1. Ru adatom on Rh(111): GGA-PBEsol (remark: functionals disagree on its spin) distance to the nearest Rh atom (at the easiest hop's saddle) 2.33 Å, height above the clean surface's outermost atom (at the easiest hop's saddle) 1.83 Å, Bader charge (at the easiest hop's saddle) 0.20 e, magnitude of its Hirshfeld spin moment (at the easiest hop's saddle) 1.78 μB